Computed values

harmonic transition-state theory on RPBE//rev-vdW-DF2 predicts that the reaction Ru(Me-amd)2(CO)2* + O* → Ru(Me-amd)2(CO)* + CO2* on Ru(10-15) (Me-amd: N,N'-dimethylacetamidinate) (remark: only an estimate, as no saddle converged) has a common logarithm of the rate constant of the forward reaction in s⁻¹ per site, at 200 °C and unit coverages of -8.6, a common logarithm of the rate constant of the forward reaction in s⁻¹ per site, at 300 °C and unit coverages of -4.6, a common logarithm of the rate constant of the forward reaction in s⁻¹ per site, at 400 °C and unit coverages of -1.8 and a 300 °C reverse rate constant per site at unit coverages, log10(k/s⁻¹) of -7.6.